{"formula": "free-standing (0001) film of 6 cation layers cut from hexagonal (P-3m1) La2O3", "case": "indexed on a 3.9 × 3.9 × 6.1 Å cell, 2×2 cell, bare, doped with 1 Lu for La per 53 Å² cell, dopants in the outermost cation layer", "xc": "r2SCAN+rVV10", "remark": "not checked against measurements", "solution energy (taking up bixbyite Lu2O3 and giving off hexagonal La2O3) [eV per Lu]": 1.120, "doping-induced change in the vacuum level difference (dopant-side surface minus opposite surface) [eV]": -0.18}